epitaxial Al strained to the in-plane lattice of Fe(100) was studied in r²SCAN+rVV10 (remark: this method missed its lab check on wetting), where its ΔE_f (ML 1) per atom vs. unstrained bulk metal, negative for wetting equals -0.93 eV, its ΔE per atom for adding monolayer 2 from unstrained bulk metal equals 0.04 eV, its ΔE per atom for adding monolayer 3 from unstrained bulk metal equals 0.08 eV, its areal energy cost of depositing the first monolayer from the bulk metal (negative if favorable) equals -1.83 J m-2, its monolayer binding energy per adatom, relative to atoms in vacuum, for the first ML (> 0 if bound) equals 4.67 eV and its energy change per atom on swapping the first monolayer with the substrate's outermost layer equals 0.75 eV.
a pseudomorphic Hf film on monolayer WSe2 was studied in r²SCAN+rVV10 (remark: this method missed its lab check on wetting), where its ΔE_f (ML 1) per atom vs. unstrained bulk metal, negative for wetting equals 1.75 eV, its ΔE per atom for adding monolayer 2 from unstrained bulk metal equals -0.35 eV, its ΔE per atom for adding monolayer 3 from unstrained bulk metal equals 0.18 eV, its areal energy cost of depositing the first monolayer from the bulk metal (negative if favorable) equals 2.97 J m-2 and its monolayer binding energy per adatom, relative to atoms in vacuum, for the first ML (> 0 if bound) equals 4.94 eV.
epitaxial Rh strained to the in-plane lattice of Nb(110) was studied in r²SCAN+rVV10 (remark: this method missed its lab check on wetting), where its ΔE_f (ML 1) per atom vs. unstrained bulk metal, negative for wetting equals -0.52 eV, its ΔE per atom for adding monolayer 2 from unstrained bulk metal equals 0.66 eV, its ΔE per atom for adding monolayer 3 from unstrained bulk metal equals 0.26 eV, its areal energy cost of depositing the first monolayer from the bulk metal (negative if favorable) equals -1.08 J m-2, its monolayer binding energy per adatom, relative to atoms in vacuum, for the first ML (> 0 if bound) equals 6.31 eV and its energy change per atom on swapping the first monolayer with the substrate's outermost layer equals 0.17 eV.
Within DFT (PBEsol), epitaxial Cu strained to the in-plane lattice of Rh(111) (remark: the same calculation in r2SCAN+rVV10 missed its lab check on wetting) is found to have a ΔE_f (ML 1) per atom vs. unstrained bulk metal, negative for wetting of -0.14 eV, a ΔE per atom for adding monolayer 2 from unstrained bulk metal of 0.00 eV, a ΔE per atom for adding monolayer 3 from unstrained bulk metal of 0.06 eV, an areal energy cost of depositing the first monolayer from the bulk metal (negative if favorable) of -0.36 J m-2, a monolayer binding energy per adatom, relative to atoms in vacuum, for the first ML (> 0 if bound) of 4.22 eV and an energy change per atom on swapping the first monolayer with the substrate's outermost layer of 0.31 eV.
Within rev-vdW-DF2, epitaxial V strained to the in-plane lattice of Rh(110) (remark: the same calculation in r2SCAN+rVV10 missed its lab check on wetting) is found to have a ΔE_f (ML 1) per atom vs. unstrained bulk metal, negative for wetting of -0.69 eV, a ΔE per atom for adding monolayer 2 from unstrained bulk metal of 0.41 eV, a ΔE per atom for adding monolayer 3 from unstrained bulk metal of -0.26 eV, an areal energy cost of depositing the first monolayer from the bulk metal (negative if favorable) of -1.07 J m-2 and an energy change per atom on swapping the first monolayer with the substrate's outermost layer of -0.45 eV.
Within DFT (PBEsol), epitaxial Pt strained to the in-plane lattice of Os(0001) (remark: the same calculation in r2SCAN+rVV10 missed its lab check on wetting) is found to have a ΔE_f (ML 1) per atom vs. unstrained bulk metal, negative for wetting of -0.67 eV, a ΔE per atom for adding monolayer 2 from unstrained bulk metal of -0.01 eV, a ΔE per atom for adding monolayer 3 from unstrained bulk metal of 0.08 eV, an areal energy cost of depositing the first monolayer from the bulk metal (negative if favorable) of -1.66 J m-2 and an energy change per atom on swapping the first monolayer with the substrate's outermost layer of 1.14 eV.
a pseudomorphic Fe film on the bare MgO(100) surface was studied in rev-vdW-DF2 (remark: the same calculation in r2SCAN+rVV10 missed its lab check on wetting), where its ΔE_f (ML 1) per atom vs. unstrained bulk metal, negative for wetting equals 2.34 eV, its ΔE per atom for adding monolayer 2 from unstrained bulk metal equals -0.37 eV, its ΔE per atom for adding monolayer 3 from unstrained bulk metal equals 0.21 eV, its areal energy cost of depositing the first monolayer from the bulk metal (negative if favorable) equals 4.26 J m-2 and its monolayer binding energy per adatom, relative to atoms in vacuum, for the first ML (> 0 if bound) equals 2.69 eV.
Within DFT (PBEsol), pseudomorphic Os on Cu(111) (remark: the same calculation in r2SCAN+rVV10 missed its lab check on wetting) is found to have a ΔE_f (ML 1) per atom vs. unstrained bulk metal, negative for wetting of 1.13 eV, a ΔE per atom for adding monolayer 2 from unstrained bulk metal of 0.63 eV, a ΔE per atom for adding monolayer 3 from unstrained bulk metal of 0.72 eV, an areal energy cost of depositing the first monolayer from the bulk metal (negative if favorable) of 3.28 J m-2, a monolayer binding energy per adatom, relative to atoms in vacuum, for the first ML (> 0 if bound) of 8.33 eV and an energy change per atom on swapping the first monolayer with the substrate's outermost layer of 0.02 eV.
pseudomorphic Pd on bare TiN(100) was studied in r²SCAN+rVV10 (remark: this method missed its lab check on wetting; this method wrongly makes the bulk metal magnetic), where its ΔE_f (ML 1) per atom vs. unstrained bulk metal, negative for wetting equals 0.75 eV, its ΔE per atom for adding monolayer 2 from unstrained bulk metal equals -0.11 eV, its ΔE per atom for adding monolayer 3 from unstrained bulk metal equals 0.15 eV and its areal energy cost of depositing the first monolayer from the bulk metal (negative if favorable) equals 1.35 J m-2.
a pseudomorphic Ag overlayer on clean cubic TaN(100) was studied in DFT (PBEsol) (remark: the same calculation in r2SCAN+rVV10 missed its lab check on wetting; depends on the slab's thickness, as the crystal is unstable; a soft, vacancy-free slab, unlike the real crystal; the slab's layers can slide, which moves energies by 0.2 eV), where its ΔE_f (ML 1) per atom vs. unstrained bulk metal, negative for wetting equals 0.53 eV, its ΔE per atom for adding monolayer 2 from unstrained bulk metal equals 0.00 eV, its areal energy cost of depositing the first monolayer from the bulk metal (negative if favorable) equals 0.89 J m-2 and its monolayer binding energy per adatom, relative to atoms in vacuum, for the first ML (> 0 if bound) equals 2.56 eV.
Within rev-vdW-DF2, epitaxial Nb strained to the in-plane lattice of Ti(0001) (remark: the same calculation in r2SCAN+rVV10 missed its lab check on wetting; the slab's magnetism may be an artefact) is found to have a ΔE_f (ML 1) per atom vs. unstrained bulk metal, negative for wetting of 0.23 eV, a ΔE per atom for adding monolayer 2 from unstrained bulk metal of 0.12 eV, a ΔE per atom for adding monolayer 3 from unstrained bulk metal of 0.13 eV, an areal energy cost of depositing the first monolayer from the bulk metal (negative if favorable) of 0.50 J m-2 and an energy change per atom on swapping the first monolayer with the substrate's outermost layer of -0.07 eV.